| compound | case | theory | remark | result |
|---|---|---|---|---|
| Ag_3 on TiN(111) whose next N layer is fully replaced by NH | putative global minimum, unreacted with the surface | r²SCAN+rVV10 | this method missed its lab check; an idealized termination | cluster binding energy per atom vs. separated adatoms on the surface (positive = bound) 0.87 eV; detachment energy of one atom to an isolated adatom 1.19 eV; energy per atom above the bulk-metal reference 1.63 eV; average binding energy per atom of the supported cluster, free-atom reference (positive = bound) 1.54 eV |
| W_6 cluster on α-cristobalite SiO$_2$(101) with 4.9 Si-CH$_3$ groups per nm² | putative global minimum, unreacted with the surface | DFT (PBEsol) | the same calculation in r2SCAN+rVV10 missed its lab check; rests on an intact structure that is metastable against reacting with the surface | cluster binding energy per atom vs. separated adatoms on the surface (positive = bound) 5.17 eV; detachment energy of one atom to an isolated adatom 6.79 eV; energy per atom above the bulk-metal reference 3.75 eV; average binding energy per atom of the supported cluster, free-atom reference (positive = bound) 5.40 eV; E_4 + E_2 − E$_N$ (adsorbed clusters, N the total number of atoms) 7.93 eV; E_3 + E_3 − E$_N$ (adsorbed clusters, N the total number of atoms) 8.23 eV |
| 6-atom Ru cluster on CH$_3$-terminated Si(111), with one CH$_3$ per top-layer Si atom | putative global minimum, unreacted with the surface | r²SCAN+rVV10 | this method missed its lab check; may include a change of the surface itself; an atom lies within the surface; includes the cost of raising sunken adatoms to the surface | cluster binding energy per atom vs. separated adatoms on the surface (positive = bound) -1.39 eV; detachment energy of one atom to an isolated adatom -0.05 eV |